Simulation summary

Within DFT (PBEsol), MnIn₂ [P4/mmm, tetragonal] is found to have a DOS within ~0.4 eV of E_F of 0.640 states/eV per atom, a spin polarisation of the electronic states near the Fermi level of -21.23 %, a maximum zone-centre phonon frequency ω_max of the modelled cell of 253.0 cm-1 and a maximum atom-resolved spin moment of 2.365 μ_B.